Computed values

K3CoH6 (Fm-3m) by r2SCAN meta-GGA → volume 13.5 Å^3/atom
B2 Fe1 O6 Ru1 (R-3, No. 148), double counting: following, kelvin: 600 by PBEsol+DMFT at 600 K, paramagnetic → computed energy gap of the paramagnetic state from dynamical mean-field theory 1.2 eV, largest PM-state long-lived site magnetic moment along one axis calculated with DMFT 4.80 μ_B, largest single-axis instantaneous local moment from dynamical mean-field theory 4.78 μ_B
antifluorite Li$_2$S (Fm-3m, No. 225) by diffusion Monte Carlo on cohesion (with LDA's fixed nodes, against r²SCAN) → change in cohesive energy on going from DFT to diffusion QMC 0.04 eV/atom
Ba1 La2 Sn1 Te2 (Pmmn, No. 59) by r2SCAN meta-GGA → ΔH$_f$ -1.63 eV/atom